compound	space group	case	theory	remark	result	experiment
(11-20)-oriented rhombohedral CdPbSSe surface	R3m, rhombohedral	6.0 Å film	DFT-PBE	-	E_vac − E_CBM 3.50 eV	-
rhombohedral Pb2Rh3Se2	R-3m, rhombohedral	neutral Rh antisite on the Pb site (Rh_Pb) (8-fold site), 28-atom cell	DFT-r2SCAN	-	DOS within ~0.4 eV of EF 0.618 states/eV per atom	-
monoclinic Pt2SnHfS8	C2/m, monoclinic	-	DFT (LDA)	-	hole effective mass mh* harmonically averaged over directions 0.596 mₑ	-
(110)-oriented body-centered cubic tantalum surface	-	11.6 Å film	DFT (LDA)	doubtful: it includes the strain energy of another functional's geometry	surface energy σ 2.68 J/m²	Ta (Im-3m): mean surface energy = 2.5 J/m² (solid-vapor, at the melting point)
rhombohedral Bi2SSeTe	R3m, rhombohedral	-	PET-OMat-S+D3(BJ) (machine-learned potential)	-	volume 29.0 A^3/atom	-
Pd3PtGe4	Pm	-	SevenNet-l3i5 (machine-learned potential)	-	GH 23.85 GPa; modulus of elasticity (Hill average) 66.90 GPa; highest zone-center phonon frequency of the computed cell 205.8 cm⁻¹; mixing energy relative to PtGe and PdGe in the Pnma structure -6.919 meV per atom; ν_VRH 0.403; aggregate compressional wave velocity VP 3.837 km s⁻¹	-
Al5GaSe4S2	-	sheet	DFT-PBE	-	mixing energy relative to isostructural Ga3Se2S and Al3Se2S sheets 1.693 meV per atom	-
(110)-oriented tetragonal ordered Sn0.5Si0.5O2 surface	I4_1/amd, tetragonal	7.0 Å film	HSE06@PBE	-	calculated minimum direct band gap 3.329 eV	-
tetragonal CaSrPCl	P4/mmm, tetragonal	-	DFT-PBEsol	-	elastic stiffness c44 22.79 GPa; ν_VRH 0.218; aggregate compressional wave velocity VP 5.210 km s⁻¹; polycrystalline transverse sound velocity 3.127 km s⁻¹; ΘD (elastic) 347.3 K	-
tetragonal WGeSi	I4mm, tetragonal	-	DFT-PBEsol	-	DOS within ~0.2 eV of EF 0.175 states/eV per atom; mean Fermi velocity ⟨vF⟩ 4.799 10⁵ m/s	-
tetragonal PbZrGeSiO8	I-4, tetragonal	-	DFT-r2SCAN	-	mixing energy relative to Zr2GeSiO8 and Pb2GeSiO8 in the I-4 structure -5.777 meV per atom	-
3R-molybdenum disulfide	R3m, rhombohedral	ultrathin sheet, 1 layer	DFT-r2SCAN	-	calculated energy gap 1.88 eV	-
Al3NPAs	P3m1	(11-20) surface, 3.7 Å film	HSEsol	-	valence band maximum below the vacuum level 6.06 eV	-
(010)-oriented orthorhombic IrTiO4 surface	Cmmm, orthorhombic	6.4 Å film	DFT-PBE	-	electron work function 5.91 eV	-
trigonal Ag3CaLi2	P-3m1, trigonal	-	PET-OMat-S (machine-learned potential)	-	formation energy from the elements -0.24 eV/atom	-
cubic Ir3Fe	Pm-3m, cubic	neutral Ir vacancy (V_Ir), 32-atom cell	DFT-PBEsol	doubtful	DOS within ~0.4 eV of EF 1.105 states/eV per atom; spin polarization around the Fermi energy -0.70 %; net μ_spin per cell 0.278 Bohr magnetons; max. atomic spin moment ms 2.288 Bohr magnetons	-
tetragonal ordered Hf0.5Zr0.5N	P4/nmm, tetragonal	neutral Zr vacancy (V_Zr), 32-atom cell, from the pure elements	DFT-PBEsol	-	E_form 3.10 eV	-
(001)-oriented cubic PdCo surface	Fd-3m, cubic	5.6 Å film	DFT-PBE	-	DOS within ~0.2 eV of EF 1.429 states/eV per atom; spin polarization around the Fermi energy -70.28 %; max. atomic spin moment ms 2.056 Bohr magnetons	-
Cu2In2HfSnO8	Imm2	-	rSCAN	doubtful: it includes the strain energy of another functional's geometry	formation energy from the elements -1.77 eV/atom	-
Bi2Se3	Pnma	(100) surface, 11.7 Å film	HSE06@PBE	-	calculated energy gap 1.49 eV	bulk Bi2Se3 (phase not stated): band gap = 0.3 eV (direct)
SnGe2O6	C2	-	DFT-PBE	-	mean interatomic distance between tin and its 4 nearest neighbouring atoms 1.967 angstrom; mean interatomic distance between germanium and its 4 nearest neighbouring atoms 1.772 angstrom	-
orthorhombic ordered Si0.5Ge0.5	Iba2, orthorhombic	-	GFN1-xTB (tight binding)	-	DOS within ~0.4 eV of EF 0.153 states/eV per atom; ΔE_mix vs. Ia-3 Si and Ia-3 Ge -70.14 meV per atom	-
monoclinic ordered Hf0.5Zr0.5O2	P2_1, monoclinic	-	DFT-PBE	-	volume 11.9 A^3/atom	-
wurtzite MgO	P63mc	(10-10) surface, 8.6 Å film	DFT-PBE	-	surface energy σ 1.29 J/m²	MgO (Fm-3m): mean surface energy = 0.957 J/m² (surface free energy, from surface enthalpy and entropy, powder heat capacity calorimetry)